DFT results

We ran DD-RSH-CAM with spin-orbit coupling on BaPbC$_2$O$_6$ [Pm] and found that its calculated band gap is 6.25 eV.
When TcTiRa$_2$O$_6$ [Amm2] is calculated with r2SCAN, the formation enthalpy is -2.79 eV per atom.
We ran r²SCAN+rVV10 on MoScCl$_6$ [P2/m] and found that its total magnetic moment per atom is 0.00 μB per atom.
We ran r²SCAN+rVV10 on TeSe$_2$ [C2] and found that its mean atomic volume is 28.8 Å³/atom.
When GaIr$_4$W$_2$V [Pmm2] is calculated with r2SCAN, the total magnetic moment per atom is 0.00 μB per atom.
We ran r2SCAN on AgCuCs$_2$H$_4$ [C2] and found that its formation enthalpy is -0.17 eV per atom.
When Ac2NiO4 [Immm] is calculated with r²SCAN linear response, Monte Carlo, the Néel temperature from linear-response theory is 175 K.
When 1T-Sc$_2$CCl$_2$ is calculated with diffusion Monte Carlo on cohesion (with LDA's fixed nodes, against r²SCAN+rVV10), the DMC correction to the cohesive energy is -0.35 eV per atom.
When Na$_3$YC$_3$O$_9$ [Ama2] is calculated with HSE06, the calculated band gap is 6.86 eV.
We ran r²SCAN+rVV10 on Ca$_3$K$_2$O$_4$ [R-3m] and found that its D$_{calc}$ is 2.58 g/cm3, its cohesive energy is 4.69 eV per atom and its density of states at the Fermi level is 0.338 per eV per atom.
When PtIrThSi$_2$ [P4/nmm] is calculated with r2SCAN, the D$_{calc}$ is 12.67 g/cm3, the cohesive energy is 6.77 eV per atom and the density of states at the Fermi level is 0.634 per eV per atom.
When IrSbS [Pca2$_1$] is calculated with r2SCAN, the calculated band gap is 1.30 eV.